Relaxed structures from a DFT study of NiAl3 (Pnma); cementite-type structure, axes c < a < b, in tension along [001]

They can include metastable forms, forms that only their symmetry keeps from distorting, and reference structures, such as a clean host or a free molecule. Many lattices were held, and may come from another functional.

The crystal (NiAl3), relaxed in r2SCAN with its tensile strain held at 1% and its other strains free:
{"group": "Pnma", "cell": {"a": 6.559, "b": 7.282, "c": 4.805}, "sites": [["Al", "4c", 0.0095, 0.75, 0.4158], ["Al", "8d", 0.1709, 0.5563, 0.8632], ["Ni", "4c", 0.1296, 0.25, 0.0542]]}

The crystal (NiAl3), relaxed in r2SCAN with its tensile strain held at 2.5% and its other strains free:
{"group": "Pnma", "cell": {"a": 6.53, "b": 7.256, "c": 4.877}, "sites": [["Al", "4c", 0.0094, 0.25, 0.4149], ["Al", "8d", 0.1711, 0.0558, 0.8599], ["Ni", "4c", 0.1296, 0.75, 0.0524]]}

The crystal (NiAl3), relaxed in r2SCAN with its tensile strain held at 5% and its other strains free:
{"group": "Pnma", "cell": {"a": 6.485, "b": 7.216, "c": 4.995}, "sites": [["Al", "4c", 0.0092, 0.75, 0.4131], ["Al", "8d", 0.1713, 0.5553, 0.8549], ["Ni", "4c", 0.1301, 0.25, 0.0486]]}

The crystal (NiAl3), relaxed in r2SCAN with its tensile strain held at 7.5% and its other strains free:
{"group": "Pnma", "cell": {"a": 6.452, "b": 7.168, "c": 5.114}, "sites": [["Al", "4c", 0.0101, 0.75, 0.5904], ["Al", "8d", 0.1716, 0.5556, 0.1483], ["Ni", "4c", 0.1306, 0.25, 0.9547]]}

The crystal (NiAl3), relaxed in r2SCAN with its tensile strain held at 10% and its other strains free:
{"group": "Pnma", "cell": {"a": 6.413, "b": 7.11, "c": 5.233}, "sites": [["Al", "4c", 0.011, 0.75, 0.4052], ["Al", "8d", 0.172, 0.5566, 0.8487], ["Ni", "4c", 0.1313, 0.25, 0.0409]]}

The crystal (NiAl3), relaxed in r2SCAN with its tensile strain held at 12.5% and its other strains free:
{"group": "Pnma", "cell": {"a": 6.368, "b": 7.071, "c": 5.352}, "sites": [["Al", "4c", 0.0119, 0.25, 0.1013], ["Al", "8d", 0.1724, 0.0575, 0.6539], ["Ni", "4c", 0.1326, 0.75, 0.4635]]}

The crystal (NiAl3), relaxed in r2SCAN with its tensile strain held at 13.75% and its other strains free:
{"group": "Pnma", "cell": {"a": 6.345, "b": 7.053, "c": 5.412}, "sites": [["Al", "4c", 0.0121, 0.75, 0.1051], ["Al", "8d", 0.1725, 0.5582, 0.6546], ["Ni", "4c", 0.1336, 0.25, 0.465]]}

The crystal (NiAl3), relaxed in r2SCAN with its tensile strain held at 17.5% and its other strains free:
{"group": "Pnma", "cell": {"a": 6.258, "b": 7.003, "c": 5.59}, "sites": [["Al", "4c", 0.0137, 0.75, 0.3813], ["Al", "8d", 0.1734, 0.5598, 0.8442], ["Ni", "4c", 0.1362, 0.25, 0.0312]]}

The crystal (NiAl3), relaxed in r2SCAN with its tensile strain held at 16.25% and its other strains free:
{"group": "Pnma", "cell": {"a": 6.289, "b": 7.021, "c": 5.531}, "sites": [["Al", "4c", 0.013, 0.75, 0.386], ["Al", "8d", 0.173, 0.5594, 0.8442], ["Ni", "4c", 0.1354, 0.25, 0.0317]]}

The crystal (NiAl3), relaxed in r2SCAN with its tensile strain held at 15% and its other strains free:
{"group": "Pnma", "cell": {"a": 6.319, "b": 7.04, "c": 5.471}, "sites": [["Al", "4c", 0.0124, 0.25, 0.1092], ["Al", "8d", 0.1726, 0.0587, 0.6553], ["Ni", "4c", 0.1344, 0.75, 0.4666]]}

The crystal (NiAl3), relaxed in PBEsol with its tensile strain held at 1% and its other strains free:
{"group": "Pnma", "cell": {"a": 6.555, "b": 7.306, "c": 4.825}, "sites": [["Al", "4c", 0.0093, 0.75, 0.4142], ["Al", "8d", 0.1715, 0.5556, 0.8628], ["Ni", "4c", 0.1294, 0.25, 0.0557]]}

The crystal (NiAl3), relaxed in PBEsol with its tensile strain held at 2.5% and its other strains free:
{"group": "Pnma", "cell": {"a": 6.525, "b": 7.277, "c": 4.896}, "sites": [["Al", "4c", 0.0093, 0.25, 0.413], ["Al", "8d", 0.1718, 0.0552, 0.8599], ["Ni", "4c", 0.1296, 0.75, 0.0536]]}

The crystal (NiAl3), relaxed in PBEsol with its tensile strain held at 5% and its other strains free:
{"group": "Pnma", "cell": {"a": 6.482, "b": 7.233, "c": 5.016}, "sites": [["Al", "4c", 0.0095, 0.75, 0.0901], ["Al", "8d", 0.1721, 0.5551, 0.644], ["Ni", "4c", 0.1304, 0.25, 0.4495]]}

The crystal (NiAl3), relaxed in PBEsol with its tensile strain held at 7.5% and its other strains free:
{"group": "Pnma", "cell": {"a": 6.448, "b": 7.182, "c": 5.135}, "sites": [["Al", "4c", 0.0108, 0.25, 0.9054], ["Al", "8d", 0.1726, 0.0559, 0.3529], ["Ni", "4c", 0.131, 0.75, 0.5461]]}

The crystal (NiAl3), relaxed in PBEsol with its tensile strain held at 10% and its other strains free:
{"group": "Pnma", "cell": {"a": 6.407, "b": 7.127, "c": 5.255}, "sites": [["Al", "4c", 0.0121, 0.75, 0.1017], ["Al", "8d", 0.173, 0.5572, 0.6495], ["Ni", "4c", 0.1325, 0.25, 0.4583]]}

The crystal (NiAl3), relaxed in PBEsol with its tensile strain held at 12.5% and its other strains free:
{"group": "Pnma", "cell": {"a": 6.359, "b": 7.088, "c": 5.374}, "sites": [["Al", "4c", 0.0129, 0.75, 0.3905], ["Al", "8d", 0.1735, 0.5584, 0.8486], ["Ni", "4c", 0.1343, 0.25, 0.038]]}

The crystal (NiAl3), relaxed in PBEsol with its tensile strain held at 13.75% and its other strains free:
{"group": "Pnma", "cell": {"a": 6.333, "b": 7.071, "c": 5.434}, "sites": [["Al", "4c", 0.0133, 0.75, 0.3864], ["Al", "8d", 0.1738, 0.5589, 0.8478], ["Ni", "4c", 0.1351, 0.25, 0.0363]]}

The crystal (NiAl3), relaxed in PBEsol with its tensile strain held at 17.5% and its other strains free:
{"group": "Pnma", "cell": {"a": 6.25, "b": 7.02, "c": 5.613}, "sites": [["Al", "4c", 0.0146, 0.25, 0.8733], ["Al", "8d", 0.1753, 0.0605, 0.3474], ["Ni", "4c", 0.138, 0.75, 0.5333]]}

The crystal (NiAl3), relaxed in PBEsol with its tensile strain held at 15% and its other strains free:
{"group": "Pnma", "cell": {"a": 6.306, "b": 7.056, "c": 5.493}, "sites": [["Al", "4c", 0.0137, 0.75, 0.1178], ["Al", "8d", 0.1741, 0.5595, 0.6528], ["Ni", "4c", 0.136, 0.25, 0.4651]]}

The crystal (NiAl3), relaxed in RPBE with its tensile strain held at 1% and its other strains free:
{"group": "Pnma", "cell": {"a": 6.643, "b": 7.426, "c": 4.894}, "sites": [["Al", "4c", 0.0069, 0.75, 0.0842], ["Al", "8d", 0.1715, 0.5547, 0.6379], ["Ni", "4c", 0.1299, 0.25, 0.4441]]}

The crystal (NiAl3), relaxed in RPBE with its tensile strain held at 2.5% and its other strains free:
{"group": "Pnma", "cell": {"a": 6.612, "b": 7.397, "c": 4.967}, "sites": [["Al", "4c", 0.0068, 0.25, 0.4145], ["Al", "8d", 0.1717, 0.0544, 0.8592], ["Ni", "4c", 0.1303, 0.75, 0.0538]]}

The crystal (NiAl3), relaxed in RPBE with its tensile strain held at 5% and its other strains free:
{"group": "Pnma", "cell": {"a": 6.575, "b": 7.344, "c": 5.088}, "sites": [["Al", "4c", 0.0075, 0.75, 0.4114], ["Al", "8d", 0.1722, 0.5546, 0.8558], ["Ni", "4c", 0.1309, 0.25, 0.0505]]}

The crystal (NiAl3), relaxed in RPBE with its tensile strain held at 7.5% and its other strains free:
{"group": "Pnma", "cell": {"a": 6.543, "b": 7.292, "c": 5.209}, "sites": [["Al", "4c", 0.0084, 0.75, 0.0925], ["Al", "8d", 0.1726, 0.5553, 0.6469], ["Ni", "4c", 0.1317, 0.25, 0.4532]]}

The crystal (NiAl3), relaxed in RPBE with its tensile strain held at 10% and its other strains free:
{"group": "Pnma", "cell": {"a": 6.502, "b": 7.233, "c": 5.33}, "sites": [["Al", "4c", 0.0095, 0.75, 0.099], ["Al", "8d", 0.173, 0.5566, 0.6494], ["Ni", "4c", 0.1331, 0.25, 0.4578]]}

The crystal (NiAl3), relaxed in RPBE with its tensile strain held at 12.5% and its other strains free:
{"group": "Pnma", "cell": {"a": 6.459, "b": 7.185, "c": 5.451}, "sites": [["Al", "4c", 0.011, 0.75, 0.3933], ["Al", "8d", 0.1735, 0.5581, 0.8485], ["Ni", "4c", 0.1344, 0.25, 0.0377]]}

The crystal (NiAl3), relaxed in RPBE with its tensile strain held at 17.5% and its other strains free:
{"group": "Pnma", "cell": {"a": 6.357, "b": 7.109, "c": 5.693}, "sites": [["Al", "4c", 0.0129, 0.25, 0.3754], ["Al", "8d", 0.1752, 0.0605, 0.8477], ["Ni", "4c", 0.1387, 0.75, 0.0328]]}

The crystal (NiAl3), relaxed in RPBE with its tensile strain held at 15% and its other strains free:
{"group": "Pnma", "cell": {"a": 6.409, "b": 7.15, "c": 5.572}, "sites": [["Al", "4c", 0.0115, 0.75, 0.3847], ["Al", "8d", 0.174, 0.5593, 0.8477], ["Ni", "4c", 0.1369, 0.25, 0.0349]]}
